Simulation summary

Crystal & Symmetry & Case & Theory & Remark & Result \\
\hline
bare Mo(110) & - & MoCl5 adsorbed on a full inhibitor layer of (dimethylamino)trimethylsilane (bound by SiMe3(NMe2) → SiC5H14N* + ½ H2; 2.0 per nm²), 1.54 nm² cell, gas at 10 Pa & transition-state theory on r2SCAN+rVV10 & not checked against measurements; the inhibitors move aside, over an unknown barrier; with estimated vibrations & log₁₀ of the equilibrium fractional surface coverage of the undissociated molecule at 400 °C, reactions excluded 0.0 \\
Ca-Hf co-doped wurtzite GaN with 16.7% Ca and 16.7% Hf on the cation sites & - & (0001) film, +2% biaxial strain, one Ga32Ca8Hf8N48 SQS & DFT-PBEsol & the same calculation in r2SCAN+rVV10 missed its lab check & high-frequency relative permittivity ε∞ perpendicular to c 6.44; ion-clamped dielectric constant parallel to c 6.58 \\
[Si(C2H4NO2)(OH)3](aq) & - & trigonal bipyramidal, singlet, ligand bound by 1 amine N and 1 carboxyl O; ligand, in any protonation state: glycinate & B3LYP-D4/C-PCM with no outer waters & - & Si–O(carboxyl) bond length 1.748 angstrom; Si-N(amino) bond length 2.018 angstrom; length of the shortest Si–OH bond 1.661 angstrom; length of the longest silicon–hydroxide bond 1.697 angstrom \\
OH-terminated amorphous SiO2 (4.1 OH nm⁻²) & - & reaction OH* + APTES → C9H22NO3Si* + H2O (APTES = (3-aminopropyl)triethoxysilane), slab cell with a surface area of 1.45 nm² & optB88-vdW//r2SCAN+rVV10 & not checked against measurements; one patch of a glass that a learned potential made; the slab has a lower form & reaction energy to the adsorbed products, relative to the separated reactants -1.50 eV; overall energy change of reaction from isolated reactants to isolated products -0.56 eV; energy of desorption of the volatile product 0.94 eV \\
pyridine adsorbed on Ge(100)-(2×1), with one Cl on each dimer atom & - & intact molecule, surface coverage 0.78 nm^-2 & r2SCAN+rVV10 & not checked against measurements; a bond of the surface opens & ΔE_ads (negative means binding) -0.56 eV \\
Co interstitial in a-Al2O3 & - & lowest-energy site per supercell, averaged over supercells & r2SCAN+rVV10 on r2SCAN geometries & not checked against measurements; a learned potential made the glass; an electronic state is unsure; inside a band & (+3/+2) thermodynamic transition level above the valence band edge -0.12 eV \\
gas-phase ion-pair formation e⁻ + PhSH → C6H5S⁺ (SMILES [S]c1ccccc1) + H⁻ + e⁻ & - & parent molecule: benzenethiol & r2SCAN-D4//ωB97X-D3(BJ) & not checked against measurements; a ground state's spin is unsure & thermodynamic threshold (T = 0 K) 10.97 eV \\
O substituting for one Pd atom at a depth of 2.3 Å in Pd(111) & - & O does not stay on-site when relaxed & rev-vdW-DF2 & this method missed its lab check on pure metals & energy to replace one palladium atom with oxygen, using gaseous H2O minus H2 as the source and solid palladium as the sink 3.17 eV; energy change on moving the impurity to this site from an equivalent site 4.5 Å below the surface -0.18 eV \\
bare CoSi2(111), ending in a Si-Co-Si trilayer & - & C atom (bonded to 3 H and N; one of 6 alike) of intact adsorbed SiH(NMe2)3, coverage 0.91 per nm² & r2SCAN ΔSCF on r2SCAN+rVV10 geometries & its lab check passed, but had no case like this; at best metastable, as a reacted form is lower; the hole is probably overscreened in this small cell & binding energy of the C 1s photoemission line (zero at the Fermi level, calibrated using one measured line) 286.11 eV \\
Mo4P3 & Pnma, orthorhombic & - & r2SCAN+rVV10//rev-vdW-DF2 & not checked against measurements & heat of formation at 298 K from solid molybdenum and black phosphorus, with harmonic phonons -0.601 eV per atom \\
initially bare rutile SnO2(110), after adsorbing 1.6 HCl per nm² & - & 1.29 nm² cell & r2SCAN+rVV10 & sensitive to the slab's thickness & mean net atomic charge (Bader) of added Cl with 1 Sn neighbours -0.61 e; average Cl–Sn distance for added Cl with 1 bonded Sn neighbours 2.392 angstrom \\
gas-phase reaction iPr-dad → CH3CH(CH3)NCHCHN + CH3CHCH3 & - & iPr-dad: 1,4-diisopropyl-1,4-diazabutadiene & a collision-limit estimate on CCSD(T)//PBE0-D3(BJ) with Lindemann falloff & not checked against measurements & log10 of the upper-bound first-order rate constant (s⁻¹) at 300 °C under 100 Pa of N2 -8.2 \\
monoclinic Ga2O3 & - & arsenic on the oxygen site (As(O)), at the 4i position with 3 Ga nearest neighbours at 1.87 Å on average & DFT-r2SCAN & - & net atomic charge of As from Bader analysis, defect charge state +5 1.82 e; net atomic charge of As from Bader analysis, defect charge state +1 -0.07 e; net atomic charge of As from Bader analysis, defect charge state -1 -0.83 e \\
gas-phase dissociative electron attachment e⁻ + InMe(NCO) → In(NCO)⁻ + CH3 & - & - & PBE0-D3(BJ)//ωB97X-D3(BJ) & not checked against measurements & thermodynamic threshold (T = 0 K) 0.01 eV \\
N-doped 3C-SiC (F-43m) with 3.7% of the Si sites substituted (1.8×10²¹ cm⁻³) & - & non-SOC calculation, ordered array of charge-neutral dopants, undoped r2SCAN cell parameters, dopant point group 3m & HSE06 on r2SCAN geometries & not checked against measurements & doping-induced shift of the lowest sublevel of the split conduction band edge (majority spin) -1.140 eV; spectral weight of the lowest sublevel of the split conduction band edge (majority spin) 8 %; doping-induced shift of the second-lowest majority-spin CBM sublevel 0.198 eV; spectral weight of the second-lowest level into which the conduction band edge splits (majority spin) 88 % \\
reaction [NbF4(OH)(H2O)](aq) ⇌ [NbOF4(H2O)]⁻(aq) + H⁺(aq) & - & - & PBE0-D3(BJ)/SMD//B3LYP-D4 with 12 explicit outer waters & the same calculation in ωB97M-V/SMD missed its lab check; the method's mean absolute error on like measurements is 2.2 log units; a species often fell apart among outer waters & ionisation constant pKa at 25 °C -3.8 \\
aqueous cleavage of the Si-Si bond of SiH2(OH)-SiH2BH3⁻ (a cluster model of boron-doped silicon) by water & - & neat H₂O, direct path not via an adduct, 3 added explicit H₂O & r2SCAN-D4/SMD//B3LYP-D4 & this method missed its lab check & G_rel of the reactant complex (RC) at 25 °C, with the infinitely separated reactants set to zero 11.7 kJ/mol; relative free energy of the TS (Si-O formation, Si-Si cleavage and 4 H transfers, separated reactants = 0, 25 °C) 162.3 kJ/mol; relative free energy of the product complex (PC) at 25 °C, with the sum of the isolated reactants set to zero -90.1 kJ/mol \\
Ruddlesden-Popper Sr3Ti2O7 with 2 La and 2 Na substituting for Sr per 2 formula units & - & lowest arrangement found, stress-free, space group Cc, the ideal Ruddlesden-Popper cell's axes a ≤ b & DFT-PBEsol & not checked against measurements & length of lattice vector a 3.826 angstrom; lattice constant b 3.826 angstrom; unit cell parameter c 20.498 angstrom; formula unit volume Vfu 150.05 Å³; mean bridging-anion bond angle between neighbouring octahedra 160.7 degrees; maximum angular distortion of the unit cell from 90° 0.2 degrees \\
baddeleyite (ZrO2) & - & ruthenium on the zirconium site (Ru(Zr)) & G₀W₀@r2SCAN + r2SCAN relaxation energies & less sure for a partly filled d or f shell; the host's gap may be too narrow; not converged with the cell's size; not checked against measurements & (−1/−2) thermodynamic transition level above the valence band edge 4.18 eV \\
isolated neutral Cl–Kr diatomic system & - & sign convention: + for a positive Kr end, state: lowest found & scalar-relativistic r2SCAN & - & net electric dipole at a pair distance of 0.5 Å 1.11 D; net electric dipole at a pair distance of 0.6 Å 1.42 D; net electric dipole at a pair distance of 0.7 Å 1.14 D; net electric dipole at a pair distance of 0.8 Å 0.79 D; net electric dipole at a pair distance of 0.9 Å 0.59 D; net electric dipole at a pair distance of 1 Å 0.47 D \\
W on a Cu site at the Σ5 (310)[001] symmetric tilt grain boundary of θ-phase CuAl2 & - & solute coverage of one atom per 0.91 nm² & RPBE & not checked against measurements & Rice-Wang strengthening energy per solute atom (positive = strengthening, negative = embrittling), solute in its most stable site on either fracture surface 0.30 eV \\
amorphous 10:1:1 indium-gallium-zinc oxide & - & H atom (neighbours In at 1.80 Å (which has 5 O), In at 1.83 Å (5 O); nearest O at 2.60 and 2.64 Å) at interstitial H (charge -1; as H on metal; nearest metals In at 1.8 Å, In at 1.8 Å, In at 3.2 Å, In at 3.3 Å and In at 3.5 Å) & LAK on r2SCAN geometries & such values missed their lab check, which had only other elements; a learned potential made the glass; usually not the lowest form at this charge; includes a lasting rearrangement of the glass & NQCC C_Q for ²H 0.099 MHz; quadrupolar asymmetry parameter ηQ 0.04 \\
adsorbed Ta(CH3)4Cl + adsorbed H → adsorbed Ta(CH3)3Cl + adsorbed CH4 on Al-terminated Al3Ta(110) & - & - & harmonic transition-state theory on r2SCAN+rVV10//rev-vdW-DF2 & the same calculation in rev-vdW-DF2 missed its lab check on barriers; a lower path, on which other bonds change too, may exist & log10 kb (s⁻¹ per site, unit coverages) at 300 °C -7.4 \\
the CsCl-type RuAl(110) / about 10 Å of melt-quenched Ta2N / CsCl-type RuAl(110) junction & - & mean of 3 small samples, listed from the bottom up, close-packed rows parallel & DFT-r2SCAN & this method missed its lab check; a learned potential made the glass; the film has at least partly crystallized; it has moments that may be an artifact & rigid-separation work at the weakest cleavage plane 4.29 J/m2; relaxed W_sep at the weakest rigid cut 4.13 J/m2 \\